Calculated properties

In2CuLiSe4 (I-4) by r²SCAN+rVV10 -> field gradient's asymmetry (Se) 0.50
NbZrO4 (C2/m) by r²SCAN shifted to the HSE06 gap -> refractive index at 589 nm (along b) 2.03, refractive index at 589 nm (at 19° from a) 2.10, refractive index at 589 nm (at 39° from c) 3.10
MoNa3O3F3 (R3) by r2SCAN meta-GGA -> hole mass (in the ab plane) 9.7 m_e
InCdAgSe3 (Cm) by r²SCAN+rVV10 -> electrons per atom (filled shells, Ag 4d) 9.8, band centre from the valence band top (filled shells, Ag 4d) -3.31 eV, electrons per atom (filled shells, Cd 4d) 10, band centre from the valence band top (filled shells, Cd 4d) -8.57 eV, electrons per atom (filled shells, In 5s) 1.0, band centre from the valence band top (filled shells, In 5s) -6.63 eV